Calculated properties

beta-gallium(III) oxide (C2/m), substitutional S impurity at the O site, charge +3, spin 1/2, on the O site with 3 Ga at a mean 1.91 Å, about C1 symmetry, nucleus: Ga with 5 O at 1.89 to 2.03 Å and 1 S at 2.51 Å, 2.51 Å from the atom with the most spin / PBEsol on HSE06 geometries (remark: this charge is never the stable one; the isotropic part lacks core polarization) / isotropic ⁶⁹Ga hyperfine coupling a: -21.1 MHz / axial ⁶⁹Ga hyperfine coupling b (A∥ = a + 2b): 4.00 MHz
wurtzite GaN (P63mc), Mn on Ga's site next to a vacancy of N, charge +1, spin 2, about Cs symmetry, nucleus: Ga with 4 N at 1.94 to 1.96 Å, 3.13 Å from the atom with the most spin, mean of 2 alike / HSE06 (remark: the isotropic part lacks core polarization) / isotropic ⁶⁹Ga hyperfine coupling a: 16.0 MHz / axial ⁶⁹Ga hyperfine coupling b (A∥ = a + 2b): 1.10 MHz
zinc blende gallium(III) phosphide, P-on-Ga antisite, charge +1, spin 1/2, about C3v symmetry, nucleus: Ga with 4 P at 2.34 to 2.36 Å, 2.34 Å from the atom with the most spin, mean of 3 alike / DD-PBE0 on HSE06 geometries (remark: the isotropic part lacks core polarization) / isotropic ⁶⁹Ga hyperfine coupling a: -26.3 MHz / axial ⁶⁹Ga hyperfine coupling b (A∥ = a + 2b): 1.59 MHz
zinc blende gallium(III) arsenide (F-43m), pair made of an As monovacancy and a substitutional Be impurity at the Ga site, charge -1, spin 1/2, about Cs symmetry, nucleus: Ga with 4 As at 2.45 to 2.46 Å, 4.13 Å from the atom with the most spin, mean of 2 alike / r2SCAN on HSE06 geometries (remark: this charge is never the stable one; the isotropic part lacks core polarization; in a test radical the isotropic part was over 25% off the all-electron value) / isotropic ⁶⁹Ga hyperfine coupling a: 152 MHz / axial ⁶⁹Ga hyperfine coupling b (A∥ = a + 2b): 6.43 MHz